Computed values

compound  space group  case  measured  theory  remark  ionization energy [eV]
(001) CsTiTe₂ surface  #15  d_slab = 5.9 Å  -  DFT (r2SCAN)  -  4.5
ordered Hf₀.₄Zr₀.₆S₁.₄Se₀.₆  #8  2D sheet, 1-layer  -  MS0  -  6.2
InSiTe₃  -  neutral missing Te atom in a sheet, 30-atom supercell  -  DFT (LDA)  doubtful  5.4
Sc2InAlN4  P4mm  (110) surface, 8.9 Å film  -  HISS  -  4.6
(101) ordered In₀.₅Ga₀.₅Te surface  #140  d_slab = 10.4 Å  -  MGGAC  -  4.4
SbGaSe₂Te  -  2D sheet  -  DFT (r2SCAN)  doubtful  5.8
ordered Sn₀.₆₂₅Ge₀.₃₇₅O  #25  2D sheet, 1-layer  -  DFT (LDA)  -  4.8
(010) CsZnAs surface  #12  d_slab = 10.4 Å  -  DFT (r2SCAN)  -  3.5
(101) BaSr₂Sc₂O₆ surface  #139  d_slab = 8.0 Å  -  hybrid DFT (HSE06)  -  5.3
In3AsS3  Cm  (010) surface, 8.1 Å film  -  DFT (r2SCAN)  -  6.2
(11-20) CaAuSb surface  #186  d_slab = 7.0 Å  -  TASK  -  3.7
(010) Ag₂HgGeSe₃Te surface  #8  d_slab = 4.2 Å  -  DFT-PBEsol  -  5.6
YInGaN3  -  (100) film, about 11 Å thick (on the ordered crystal's own axes), with Sb for the outermost N  -  HISS  -  4.7
cadmium(II) selenide (CdSe)  #59  (100) surface plane, d_slab = 8.6 Å  CdSe (P63mc): ionisation energy 6.65 eV  HISS  -  6.7
(010) GaAlBAs₃ surface  #8  d_slab = 7.5 Å  -  DFT-PBEsol  -  5.1
AgBi2O3F  P21/m  (010) surface, 7.1 Å film  -  DFT (LDA)  -  5.5
HgB₂C₈N₈  #164  2D sheet, 2-layer  -  r2SCAN+D3(BJ)+SOC  -  10.0
Hf₂TiS₄Se₂  -  neutral Se on the S site (next to 2 Hf and 1 Ti) in a sheet, 27-atom supercell  -  TPSS  -  5.8
ordered HfS₀.₅Se₁.₅  #11  2D sheet, 1-layer  -  TASK  -  6.2
CsBi₂F₇  -  (100) surface slab, ca. 7 Å thick, in the ordered crystal's own setting, outermost F sites occupied by Br  -  DFT (LDA)  -  7.4
(010) ordered Hg₀.₂₅Zn₀.₇₅S₀.₂₅Se₀.₇₅ surface  #8  d_slab = 4.0 Å  -  DFT (r2SCAN)  -  6.0
(110) double perovskite barium holmium niobate surface  -  d_slab = 11.9 Å  -  DFT-PBEsol  -  4.1
(010) Hf₂N₂Se surface  #71  d_slab = 12.3 Å  -  HISS  -  6.1
SrAg2SeTe  P3m1  (11-20) surface, 9.0 Å film  -  MS0  -  4.4
(10-10) FrICl₂ surface  #166  d_slab = 10.9 Å  -  hybrid DFT (HSE06)  -  6.6
(11-20) Na₂AgAuTe₂ surface  #187  d_slab = 7.0 Å  -  DFT-PBEsol  -  5.0
12H-CdI2  P-3m1  sheet, 1 layer  -  vdW-DF-cx  -  6.4
(10-10) LiAuH₂ surface  #166  d_slab = 9.1 Å  -  DFT (r2SCAN)  -  4.3
(100) ordered MgSn₀.₅Si₀.₅P₂ surface  #82  d_slab = 8.7 Å  -  N12-SX  -  5.2
In5NAs3Sb  R3m  (11-20) surface, 8.4 Å film  -  hybrid DFT (HSE06)  -  5.3
(100) Cd₄AsSe₂I surface  #121  d_slab = 9.3 Å  -  DFT-PBEsol  -  5.1
Rb2NaZrOF5  I4mm  (100) surface, 12.3 Å film  -  hybrid DFT (HSE06)  -  7.3